First-principles data

Compound  System  Method  Remark  log10 of the forward rate coefficient in s⁻¹ at 200 °C  log10 of the forward rate coefficient in s⁻¹ at 300 °C  log10 of the forward rate coefficient in s⁻¹ at 400 °C  Base-10 logarithm of the per-site reverse rate constant in s⁻¹ at 300 °C and unit coverages
reaction SiN(C(CH3)(NCH3))(CH3)* → Me-amd* + Si* on Co/Si-terminated CoSi2(110)  Me-amd: N,N'-dimethylacetamidinate  harmonic transition-state theory on rev-vdW-DF2  this method missed its lab check on barriers  5.1  6.3  7.1  8.2